Simulation summary

monoclinic HfO2 [P21/c], Ta on Hf's site, charge +1, atom: Hf with 7 O at 2.04 to 2.22 Å, 3.9 Å from the defect; HSE06 ΔSCF on r2SCAN geometries (remark: such values missed their lab check, which had only other elements; the frozen core may make Hf's shifts 10 to 20% too large); Hf 4f BE shift vs. pristine crystal: 0.28 eV